Within r²SCAN, the recoil ejection of H from the surface of initially clean asymmetric-dimer Si(100)-p(2×2) with H added to a coverage of 5.1 × 10¹⁴ atoms/cm² (hydrogen at the very top of the slab, attached through 1 H–Si bond, recoiling perpendicularly outward, 0 K, 1.18 nm² cell) (remark: Bader's method divides the host's own bonds unreliably) is found to have a mean partial charge from Bader analysis on the silicon attached to it before momentum transfer of 0.69 e. a lone Sb ad-atom directly on ZrN(100), with no layer in between was studied in RPBE (remark: not checked against measurements; the program warned about an electronic state), where its Eb of the adatom relative to the free atom (negative = bound) equals -2.616 eV. Within ωB97M-V//r2SCAN+rVV10, the etch reaction CuCl(s) + Htfac(g) → Cu(tfac)(g) + HCl(g) (tfac = trifluoroacetylacetonate) of bulk CuCl [F-43m] (remark: only r2SCAN+rVV10 has a lab check's verdict) is found to have a total reaction energy per atom removed of 2.51 eV. Within r2SCAN with semicore states, a Zn atom (bonded to 4 O at 2.00 to 2.08 Å) in amorphous In-Zn oxide (In:Zn = 1:1) (defect-free, quenched sample 6) (remark: such values missed their lab check; a learned potential made the glass) is found to have a ⁶⁷Zn quadrupolar coupling constant C_Q of 26.6 MHz.